Simulation summary

the reaction CH3N(CH3)CH2CH2NCH3* → CH3NCH2CHN(CH3)CH3* + H* on Ni/Si-terminated NiSi(111) by rev-vdW-DF2 -> r(C···H) of the scissile bond in the transition structure 1.58 Å, transition-state imaginary-mode wavenumber with immobile slab atoms, sign dropped 1008 cm-1, total net Bader charge of the adsorbed species in the TS geometry -0.96 e, ZPE difference between transition state and initial state -0.16 eV
dried a-SiO2 slab with a free OH coverage of 1.4 nm⁻² and strained Si exposed at the surface, C atom (bonded to H and 2 C; one of 5 alike) of intact adsorbed benzaldehyde, adsorbate coverage of 0.69 per nm² by r2SCAN ΔSCF on r2SCAN+rVV10 geometries (remark: its lab check passed, but had no case like this; one small patch, and a learned potential made the glass; the surface is metastable, as it has a lower form; at best metastable, as a reacted form is lower; less sure, as electrons probably drifted into a level that the hole pulls down) -> C 1s binding energy (referenced to the vacuum level of the adsorbate-free surface, calibrated to one measured line) 291.23 eV
reaction BBB(a) → B2(a) + B(a) on δ-Ni2Si(100), Ni termination, b < a < c axis convention by RPBE//rev-vdW-DF2 (remark: not checked against measurements) -> Δ_rE for separately adsorbed species 0.60 eV
the reaction Ti(CH3)(NH)Cl3* + H* → Ti(NH)Cl3* + CH4* on N/Ti-terminated TiN(100) by rev-vdW-DF2 (remark: this method puts whole depositions too far uphill) -> Δ_rE for separately adsorbed species -1.56 eV
HfZrO4 [Pc], Fe_Hf, polar orthorhombic phase, Hf and Zr in alternate (001) planes, charge -1, spin 5/2, about C1 symmetry, nucleus: Zr with 7 O at 2.02 to 2.29 Å, 3.59 Å from the atom with the most spin by PBEsol on HSE06 geometries (remark: hardly checked against measurements for such a metal; the isotropic part is numerically unsure by about 3 MHz; the isotropic part lacks core polarization) -> isotropic hyperfine parameter a for zirconium-91 -1.82 MHz
a-Al2O3 slab with 7.2 surface OH per nm², reaction Mo(cht)(CO)3 → Mo(cht)(CO)2* + CO (Mo(cht)(CO)3 = tricarbonyl(cycloheptatriene)molybdenum) at a full inhibitor layer of (dimethylamino)trimethylsilane (bound by SiMe3(NMe2) + H* → SiC3H9* + C2H7N; 2.7 per nm²), cell footprint 1.11 nm² by r2SCAN+rVV10 (remark: not checked against measurements; a spectator ligand has slipped on or left its metal; one patch of a glass that a learned potential made; the slab has a lower form) -> saddle-point energy relative to the isolated reactants 1.54 eV, ΔE‡ (from the adsorbed state) 2.37 eV, change in transition-state energy due to the inhibitor (inhibited − uninhibited, most favorable site on each) 1.35 eV, ΔE_rxn (separated reactants → adsorbed products) 1.21 eV, reaction energy including product desorption, relative to the separated reactants 1.22 eV
HF(a) → F(a) + H(a) dissociation step on the Si-terminated Mo3Si(110) facet by rev-vdW-DF2 -> r(F···H) of the scissile bond in the transition structure 1.30 Å, transition-state imaginary-mode wavenumber with immobile slab atoms, sign dropped 932 cm-1, total net Bader charge of the adsorbed species in the TS geometry -0.60 e, ZPE difference between transition state and initial state -0.14 eV
a free-standing (10-11) film of 3 cation layers cut from hexagonal (P-3m1) La2O3, indexed on a 3.9 × 3.9 × 6.1 Å cell, bare by r2SCAN+rVV10 (remark: not checked against measurements; the film left that phase as it relaxed, and what it became depends on the search) -> surface excess energy per unit area relative to the parent crystal, averaged over both sides 1.386 J m-2, energy relative to the bulk hexagonal (P-3m1) phase 788.9 meV per cation, absolute vacuum-level difference between the two surfaces 0.78 eV